Within r²SCAN, trigonal Cd3Au2 (P-3m1) is found to have a net magnetic moment μ of 0.00 μ_B/atom.
Within r2SCAN+rVV10, tetragonal ordered CrSe0.25S0.75 (I4/mmm) is found to have a theoretical energy band gap of 0.00 eV.
MgGaPSe (R3m) was studied in HSE, where its theoretical energy band gap equals 2.34 eV.
cubic Sc2CaO4 (Fd-3m) was studied in r²SCAN, where its ρ_calc equals 3.46 g/cm³, its energy above the convex hull of competing phases equals 25 meV/atom and its E_coh per atom equals 6.74 eV atom⁻¹. Experimentally, Sc2CaO4 (Pnma) has a density of 3.89 g/cm³.
Within HSE, a neutral vacant O site (VO) in orthorhombic InAcO3 (Pnma) (O-rich regime) is found to have a formation energy E_f of 4.78 eV.
The (11-22) face of hP16-WB3 was studied in r²SCAN, where its E_surf equals 2.96 J m-2.
Within r²SCAN, orthorhombic NiFe2Ti2Si (Cmcm) is found to have a formation enthalpy of -0.48 eV atom⁻¹.
Within r²SCAN, Pd3Zn23 (R3m) is found to have a ρ_calc of 8.23 g/cm³, an energy above the convex hull of competing phases of 22 meV/atom, an E_coh per atom of 1.95 eV atom⁻¹ and an electronic density of states at the Fermi level N(EF) of 0.23 per eV per atom.
Within HSE, triclinic IrTi8Al15O40 (P1) is found to have a formation enthalpy of -3.03 eV atom⁻¹.
Within r²SCAN, monoclinic Sn7PdSi16O48 (P2) is found to have a net magnetic moment μ of 0.00 μ_B/atom.
Within r2SCAN+rVV10, orthorhombic Zn2AsCl (Pbam) is found to have a formation enthalpy of -0.64 eV atom⁻¹.
monoclinic Ta4Ce2C5 (C2/m) was studied in r²SCAN, where its formation enthalpy equals -0.63 eV atom⁻¹.
The (110) surface of La3Cu3Sb4 (I-43d) was studied in r²SCAN, where its adsorption energy of intact NH3 (r²SCAN) equals -1.02 eV.
Within r2SCAN+U+rVV10, tetragonal In2MnI4 (I-42m) is found to have a net magnetic moment μ of 0.00 μ_B/atom.
Within r2SCAN+U, the (001) face of monoclinic CrMn2CuO6 (C2/m) (on: cation) is found to have an energy change upon CO adsorption on a metal or metalloid ion of -1.93 eV, an energy change upon H2O adsorption on a metal or metalloid ion of -1.32 eV and a CO adsorption energy minus H2O adsorption energy on a metal/metalloid cation of -0.61 eV.
monoclinic CsAs3O6 (P2_1) was studied in HSE, where its theoretical smallest direct gap equals 5.06 eV, its theoretical electronic band gap Eg with SOC included equals 4.94 eV, its ρ_calc equals 3.36 g/cm³ and its energy above the convex hull of competing phases equals 14 meV/atom.